Computed values

r²SCAN gives In1 Pd4 Zn2 Zr1 in P4/mmm a field gradient Vzz (Zr) of 4.56 ×10²¹ V/m², a field gradient's asymmetry (Zr) of 0.00, a quadrupole coupling size (Zr) of 19.4 MHz, a highest NQR line (Zr) of 5.82 MHz, a field gradient Vzz (Pd) of 7.18 ×10²¹ V/m² and a field gradient's asymmetry (Pd) of 0.00.